When Pb2CaB6O12 in R-3 is calculated with r²SCAN, the hole effective mass (harmonic mean over directions) is 1.581 m₀ and the optical transition energy (median) is 9.343 eV.

We ran TM on intermetallic Ni3Fe3Cu2 in Cmmm, No. 65 and found that its density of states within about 0.2 eV of the Fermi energy is 0.700 states/eV per atom, its DOS spin polarization near E_F is -55.21 % and its maximum atom-resolved spin moment is 2.833 μ_B.

We ran N12 on niobium tungsten rhenium selenide (Nb2WReSe8) in Pmm2, No. 25 and found that its net magnetic moment μ is 0.00 μ_B/atom.

We ran WC on MnCo2Ni9 in P4/mmm (at 4 GPa) and found that its net magnetic moment μ is 1.02 μ_B/atom.